Calculated properties

compound & space group & system & functional & remark & result \\
\hline
wurtzite InP & P63mc & -1.6% uniaxial strain along [11-20] & GGA-PBEsol & - & lowest optical-branch frequency at the BZ center (negative for an imaginary mode) 49.30 1/cm \\
SrIn2SnO6 & R3 & - & GGA-PBEsol & - & lowest optical-branch frequency at the BZ center (negative for an imaginary mode) 114.5 1/cm; mean electronic dielectric constant ε∞ 4.637; mean long-wavelength refractive index 2.153; double refraction (ne − no) -0.051 \\
Cd2SnSiP4 & I-4 & - & PET-OMat-S (machine-learned potential) & - & lowest optical-branch frequency at the BZ center (negative for an imaginary mode) 61.31 1/cm \\
GaInF4 & C2/c & - & GGA-PBEsol & - & lowest optical-branch frequency at the BZ center (negative for an imaginary mode) 26.27 1/cm; mean electronic dielectric constant ε∞ 3.626; mean long-wavelength refractive index 1.904 \\
NiIn2 & P4/mmm & - & GGA-PBEsol & - & lowest optical-branch frequency at the BZ center (negative for an imaginary mode) 77.18 1/cm \\
TiCoGe & P-62m & (0001)-plane biaxial strain: +3.6%, cell clamped out of plane & r²SCAN & doubtful & lowest optical-branch frequency at the BZ center (negative for an imaginary mode) 39.99 1/cm \\
V2In & I4/mmm & - & PET-MAD-S 1.6 (machine-learned potential) & - & lowest optical-branch frequency at the BZ center (negative for an imaginary mode) 173.4 1/cm \\
Ba2H3Br & P-3m1 & - & PET-OMat-S (machine-learned potential) & - & lowest optical-branch frequency at the BZ center (negative for an imaginary mode) 66.38 1/cm \\